Compound, Symmetry, Case, expt., Theory, Remark, Result
Hf4NbWSe6Te6, P1, -, -, r2SCAN+rVV10, -, formation energy per atom -0.94 eV per atom
YAuOS, Cmme, +1% biaxial strain in the (001) plane, -, hybrid DFT (HSE06), -, V/N 17.8 Å³ per atom
AlNbC2, P4/mmm, -, -, MACE-MPA-0 (machine-learned potential), -, K0 220 GPa
ordered Ga0.5Al0.5P0.25Sb0.75, C2, -, -, DFT (r2SCAN), -, electron band mass 0.18 m_0
Cs3RbRhO4, Cm, +3.6% shear strain between [010] and [100], -, DFT (PBEsol), -, net magnetic moment μ 0.33 Bohr magnetons per atom
Sn3Si2, R-3m, -2% biaxial strain in the (0001) plane, -, DFT (PBEsol), -, DOS near EF (about ±0.2 eV) 0.113 states/eV per atom; elastic strain energy 8.938 meV/atom; mean in-plane stress (negative in compression) -2.476 GPa
TiTaO4, I-4m2, ε_biax = +0.8% in the (001) plane, -, LAK, -, DOS near EF (about ±0.2 eV) 0.280 states/eV per atom; spin polarization around the Fermi energy 76.10 %; largest on-site spin moment 0.707 μ_B
ZrSeTe, P3m1, -, -, rev-vdW-DF2, -, DOS near EF (about ±0.4 eV) 0.260 states/eV per atom; relative energy vs. P21/m ordering -9.111 meV/atom
tetragonal CHN, -, at 2 GPa, -, vdW-DF-cx, -, softest optical mode frequency at q = 0 (negative if unstable) 284.4 1/cm
VWIn, P3m1, -, -, TPSS, -, DOS near EF (about ±0.2 eV) 0.299 states/eV per atom; Fermi-surface average of vF 4.692 10⁵ m/s
iron monophosphide, I4/mmm, -, -, LDA+U, -, net magnetic moment μ 0.00 Bohr magnetons per atom
CoNiAgCu, Pmm2, -, -, EAM (force field), -, "polycrystalline shear modulus in the Voigt-Reuss-Hill approximation 33.80 GPa; modulus of elasticity (Hill average) 93.17 GPa; Poisson's ratio (Hill) 0.378; speed of sound (longitudinal, polycrystalline) 4.336 km/s; aggregate shear-wave velocity VS 1.919 km/s; θD from elastic constants 273.7 K"
Co2B, I4/mcm, -, "band gap = 0 eV (a metal, no gap)", HSE12s, doubtful: it relaxed to a cell whose proportions differ from the given one's by over 8%, calculated VBM–CBM gap 0.00 eV
SnPt2S2Se4, P3m1, +2.4% [1-100] uniaxial strain, -, r2SCAN+D3(BJ), -, V/N 21.9 Å³ per atom
SrW2S6, C2/m, -, -, DFT-LDA, -, calculated smallest direct gap 0.786 eV
AgLiCdSiSe4, I-4, -, -, PBE0, -, calculated VBM–CBM gap 2.78 eV
HgCu5, P-62m, -, -, DFT (r2SCAN), -, lattice constant a 4.605 Å; c-axis length 4.254 Å; density 11.02 g/cm³; average nearest-neighbor distance ⟨dNN⟩ 2.575 Å; minimum Hg–neighbor distance d_min 2.659 Å
BaCa2Cu2Ga2, R-3m, -, -, DFT (r2SCAN), -, DOS near EF (about ±0.2 eV) 0.680 states/eV per atom
NbPd6Cu, Amm2, ε_biax = +1% in the (010) plane, -, PET-OMAD-S (machine-learned potential), -, elastic strain energy 2.904 meV/atom; mean in-plane stress (negative in compression) 3.215 GPa
Pt2CuAl4, R-3m, -, -, LAK, doubtful: it includes the strain energy of another functional's geometry, formation energy per atom -0.83 eV per atom
Sr2CuF8, C2/m, -, -, HSE12, -, net magnetic moment μ 0.09 Bohr magnetons per atom
SrGeS2O8, R-3m, -, -, hybrid DFT (HSE06), -, calculated smallest direct gap 5.393 eV
BaCuMnTe3, P21/m, -, -, SOGGA, -, calculated VBM–CBM gap 0.00 eV
Y2TiIrSi2, P-4m2, -, -, DFT (r2SCAN), -, density 6.764 g/cm³; average nearest-neighbor distance ⟨dNN⟩ 2.696 Å; lattice constant a 3.991 Å; mean distance d_avg of the 8 nearest atoms from the Ir site 2.694 Å
PbHfSiO5, C2/c, ε_biax = -0.75% in the (100) plane, -, DFT-LDA, -, calculated smallest direct gap 3.565 eV
In2SSe2, P-3m1, -, -, TM, doubtful: it includes the strain energy of another functional's geometry, formation energy per atom -0.57 eV per atom
Pb2ZnS2Se, Cmc2_1, with the lattice vectors of Cd2ZnS2Se, -, r2SCANh, -, calculated smallest direct gap 1.628 eV
CoInSn, F-43m, -, -, DFT (r2SCAN), -, DOS near EF (about ±0.2 eV) 0.713 states/eV per atom; Fermi-surface average of vF 5.891 10⁵ m/s; polycrystalline shear modulus in the Voigt-Reuss-Hill approximation 47.18 GPa; modulus of elasticity (Hill average) 123.2 GPa; elastic stiffness coefficient c11 176.6 GPa; elastic stiffness coefficient c12 69.87 GPa
Mn2CuIn3, P4/mmm, -, -, DFT (r2SCAN), -, net magnetic moment μ 1.24 Bohr magnetons per atom
In5Ga3Te8, Pm, -, -, DFT (PBEsol), -, mean distance d_avg of the 3 nearest atoms from the Te site 2.923 Å
Fe5GaZn2, P4/mmm, -, -, DFT (PBEsol), -, V/N 11.8 Å³ per atom
Re3Cr2, P4/mmm, -, -, DFT (r2SCAN), -, V/N 13.4 Å³ per atom